First-principles data

compound; space group; theory; theoretical VBM–CBM gap [eV]
BaCa₂Ti₂H₁₄; I4/mmm; r2SCAN; 1.7
Ba₂Ru₃O₁₀; C2/m; r2SCAN; 0.0